Relaxed structures from a DFT study of Na on Ge's site in Ge4SeS3 (P-1)

They can include metastable forms and reference structures, such as a clean host or a free molecule. Learned potentials proposed many of the starting structures, and made any amorphous part.

A periodic cell (Ge31NaS24Se8, net moment 1 μB), relaxed in DD-RSH-CAM:
64
Lattice="2.3529 -11.3034 -0.0003 -11.5463 -0.0593 -0.0006 -3.515 2.8268 -10.6645" pbc="T T T"
Ge -1.096 -7.374 -9.526
Ge -8.033 -1.783 -9.455
Ge -5.737 1.038 -9.451
Ge -6.851 -7.427 -9.37
Ge -10.264 -4.641 -9.37
Ge -2.242 -1.726 -9.443
Ge -11.494 1.004 -9.386
Ge -4.488 -4.591 -9.302
S -9.191 -7.866 -9.064
S -3.454 -7.84 -9.116
S -10.375 -2.237 -9.054
S -8.114 0.622 -9.087
S -12.641 -5.024 -9.05
S -6.881 -4.996 -8.986
S -4.59 -2.217 -9.036
S -13.863 0.601 -9.04
S -5.203 0.659 -7.062
Se -0.575 -7.755 -7.003
S -9.752 -5.045 -7.019
S -3.932 -5.038 -7.006
Se -7.514 -2.147 -6.963
Se -1.725 -2.139 -6.959
S -10.936 0.596 -7.032
Se -6.335 -7.821 -6.929
Ge -3.798 -7.456 -6.742
Ge -9.626 -7.449 -6.692
Ge -1.561 -4.656 -6.674
Ge -10.783 -1.783 -6.68
Ge -5.023 -1.708 -6.654
Ge -8.567 0.942 -6.692
Ge -7.403 -4.655 -6.647
Ge -2.855 1.041 -6.62
Ge -4.11 -9.503 -4.091
Ge -1.898 -6.797 -4.093
Ge -7.67 -6.78 -4.025
Ge -11.133 -3.889 -3.961
Ge -5.304 -3.864 -4.02
S -1.803 -9.126 -3.854
Ge -8.889 -1.075 -3.93
Ge -9.929 -9.473 -3.848
Se -5.168 -6.378 -3.769
Ge -3.155 -1.08 -3.829
S -7.513 -9.163 -3.702
Se -10.947 -6.403 -3.722
S -2.948 -3.515 -3.67
Se -12.161 -0.728 -3.744
Se -6.367 -0.733 -3.74
S -8.775 -3.479 -3.635
S -4.579 -9.152 -1.689
S -2.312 -6.351 -1.687
S -8.038 -6.306 -1.653
S -5.831 -3.56 -1.659
S -0.087 -3.466 -1.616
S -9.3 -0.653 -1.587
S 1.333 -9.1 -1.509
S -3.484 -0.851 -1.509
Ge -6.999 -9.518 -1.352
Ge -4.642 -6.777 -1.305
Ge -8.178 -3.933 -1.324
Ge -2.455 -3.92 -1.337
Ge -0.139 -1.036 -1.284
Na -1.387 -9.421 -1.168
Ge -10.362 -6.838 -1.233
Ge -5.794 -1.158 -1.243

A periodic cell (Ge31NaS24Se8, charge +1), relaxed in DD-RSH-CAM:
64
Lattice="2.3529 -11.3034 -0.0003 -11.5463 -0.0593 -0.0006 -3.515 2.8268 -10.6645" pbc="T T T"
Ge -2.259 -1.763 -9.478
Ge -8.078 -1.744 -9.463
Ge -1.083 -7.418 -9.399
Ge -11.448 1.029 -9.386
Ge -6.911 -7.368 -9.341
Ge -10.302 -4.652 -9.308
Ge -5.718 1.045 -9.337
Ge -4.574 -4.532 -9.2
S -3.448 -7.848 -9.058
S -10.437 -2.216 -9.084
S -4.644 -2.155 -9.106
S -13.849 0.586 -9.126
S -8.106 0.692 -9.103
S -9.236 -7.847 -9.035
S -12.693 -5.08 -8.969
S -6.981 -4.941 -8.974
S -9.82 -5.03 -6.952
Se -7.581 -2.088 -6.964
S -10.945 0.603 -7.037
S -5.145 0.643 -7.025
Se -0.574 -7.853 -6.884
Se -6.384 -7.769 -6.901
S -4.043 -4.954 -6.931
Se -1.739 -2.169 -6.927
Ge -2.751 0.936 -6.769
Ge -3.871 -7.388 -6.69
Ge -10.758 -1.79 -6.716
Ge -5.07 -1.745 -6.737
Ge -8.586 0.985 -6.731
Ge -9.626 -7.44 -6.646
Ge -1.655 -4.687 -6.622
Ge -7.468 -4.607 -6.615
Ge -2.926 -1.313 -4.375
Ge -4.02 -9.554 -3.968
Ge -7.616 -6.772 -4.01
Ge -5.254 -3.849 -3.981
Ge -9.062 -1.073 -4.018
Ge -9.875 -9.486 -3.85
Ge -11.141 -3.887 -3.935
Se -6.579 -0.725 -3.856
Ge -1.824 -6.972 -3.809
Se -12.109 -0.76 -3.753
S -7.451 -9.167 -3.706
Se -10.963 -6.431 -3.712
Se -5.121 -6.358 -3.737
S -2.845 -3.647 -3.675
S -8.782 -3.469 -3.697
S -1.685 -9.854 -3.434
S -3.733 -0.223 -2.156
S -4.586 -9.189 -1.652
S -5.782 -3.394 -1.656
S -7.983 -6.273 -1.646
S 0.014 -3.508 -1.563
S -9.335 -0.653 -1.629
S 1.436 -9.115 -1.514
S -2.27 -6.403 -1.548
Ge -8.167 -3.872 -1.367
Ge -6.003 -0.964 -1.412
Ge -7.049 -9.523 -1.341
Ge -4.67 -6.799 -1.255
Ge -2.344 -3.936 -1.298
Ge -10.289 -6.847 -1.206
Ge -0.126 -1.059 -1.243
Na -1.206 -9.224 -0.734
